DFT results

r2SCAN+rVV10 gives Y5SiTe5 (space group C2/m) a permittivity at 633 nm (ε1) of 7.4 and a permittivity at 633 nm (ε2) of 5.4.
r2SCAN predicts that AgInSn2Sr (space group I-4m2, #119) has a permittivity at 633 nm (ε1) of 8.5 and a permittivity at 633 nm (ε2) of 30.
r2SCAN predicts that Ba2Ga7Al (space group P-4m2) has a permittivity at 633 nm (ε1) of 4.1 and a permittivity at 633 nm (ε2) of 30.
r2SCAN predicts that MgOY (space group Cmce, #64) has a permittivity at 633 nm (ε1) of -3.2 and a permittivity at 633 nm (ε2) of 4.9.